HSE06 on r²SCAN+rVV10 geometries run on a free-standing (110) film of 8 cation layers cut from tetragonal (P42/nmc) ZrO2, indexed on a 3.6 × 3.6 × 5.2 Å cell, bare (remark: not checked against measurements; it may have no barrier to the lower form; only metastable) finished: surface energy per unit area (mean of both faces) = 1.69 J m⁻², energy with respect to the bulk monoclinic (P21/c) phase = 444.4 meV per cation, absolute difference in E_vac between the top and bottom surfaces = 0.01 eV
PBEsol on r²SCAN+rVV10 geometries run on a free-standing (110) film of 5 cation layers cut from rock salt (Fm-3m) GaN, bare (remark: not checked against measurements; unsure, as the film's gap is nearly or fully closed in r2SCAN+rVV10; it may have no barrier to the lower form; only metastable) finished: surface energy per unit area (mean of both faces) = 2.04 J m⁻², formation energy E_f with respect to bulk wurtzite (P63mc) = 1513.9 meV per cation, absolute difference in E_vac between the top and bottom surfaces = 0.01 eV
r²SCAN on r²SCAN+rVV10 geometries run on a free-standing (001) film of 10 cation layers cut from brookite (Pbca) TiO2, indexed on a 9.2 × 5.4 × 5.1 Å cell, bare (remark: not checked against measurements) finished: surface energy per unit area (mean of both faces) = 1.15 J m⁻², absolute difference in E_vac between the top and bottom surfaces = 0.00 eV
r²SCAN+rVV10 run on vacuum-separated Hf0.5Zr0.5O2 (001) slab containing 6 cation layers and constructed from the monoclinic structure (space group P21/c), alternating Hf and Zr planes, 1 O replaced by NH per 27 Å² cell on each surface (remark: not checked against measurements) finished: surface energy per unit area (mean of both faces, relative to the crystal and free NH3 and H2O at 0 K) = 2.58 J m⁻², total energy referenced to the monoclinic (P21/c) bulk crystal and isolated NH3 and H2O at T = 0 K = 713.1 meV per cation, energy of the uncleaved crystal above the bulk monoclinic phase (space group P21/c) = 0.4 meV per cation, reaction energy relative to the bare film per O replaced by NH, with NH3 consumed and H2O released (negative if favorable) = 1.081 eV
rev-vdW-DF2 run on MoSi2 (I4/mmm), (211) surface, outer planes as cut: Si/Si/Mo/Si at depths of 0.0/0.5/0.9/1.4 Å, axes: 3.2 × 3.2 × 7.9 Å (remark: not checked against measurements) finished: surface energy per unit area (at mid-range chemical potentials) = 2.64 J m⁻², surface energy per unit area (Si-poor limit) = 2.79 J m⁻², surface energy per unit area (Si-rich limit) = 2.49 J m⁻²
r²SCAN on r²SCAN+rVV10 geometries run on free-standing (001) slab of antipolar orthorhombic (Pbca) HfO2 with 6 cation layers, indices based on a 10.0 × 5.2 × 5.0 Å unit cell, F substituted for 2 O per 52 Å² on each face, 2 F per O removed (remark: not checked against measurements) finished: surface energy per unit area (mean of both faces, relative to the crystal and free HF and H2O at 0 K) = 0.26 J m⁻², total energy referenced to the monoclinic (P21/c) bulk crystal and isolated HF and H2O at T = 0 K = 113.4 meV per cation, energy of the uncleaved crystal above the bulk monoclinic phase (space group P21/c) = 44.1 meV per cation, reaction energy relative to the bare film per O replaced by 2 F, consuming HF and releasing H2O (negative if favorable) = -2.710 eV, absolute difference in E_vac between the top and bottom surfaces = 0.00 eV
r²SCAN+rVV10 on rescaled PBEsol geometries run on molybdenum (Mo) (Im-3m), (310) surface, vicinal to (110), no surface reconstruction (remark: not checked against measurements) finished: surface energy per unit area = 3.71 J m⁻² [experimental value: Mo (bcc, Im-3m): mean surface energy = 2.2 J/m²]
rev-vdW-DF2 run on Rh2Si (Pnma), (012) surface, outer planes as cut: Rh/Rh/Si/Si at depths of 0.0/0.1/0.3/0.5 Å, axes: 5.5 × 3.9 × 7.4 Å (remark: not checked against measurements) finished: surface energy per unit area = 2.37 J m⁻²